At the r2SCAN level, defect chalcopyrite HgIn2Se4 shows an electron effective mass of 0.12 m_0.

According to PBEsol, the Hf-Fe-Rh-Al compound HfFeRhAl (F-43m, No. 216) has a calculated electronic band gap of 0.00 eV.

At the HSEsol level, the Ta-Ti-Nb compound Ta2TiNb12 (I4/m, No. 87) (-1.5% uniaxial strain along [001]) shows a DOS within ~0.4 eV of E_F of 1.190 states/eV per atom.

According to HSE06, the Cs-Au-Bi compound Cs2AuBi (Cmcm, No. 63) (+1.5% biaxial strain in the (001) plane) has a calculated electronic band gap of 1.28 eV.